Calculated properties

At the r2SCAN level, Ag2O3 in Fdd2 shows a formation energy of -0.04 eV/atom. When it is measured, the formation enthalpy is 33.9 kJ/mol (298 K).
According to r2SCAN, Mg3N2 in Pn-3m has a formation energy of -0.49 eV/atom. Measurements on Mg3N2 (Ia-3) find a formation enthalpy of -460 kJ/mol (298 K).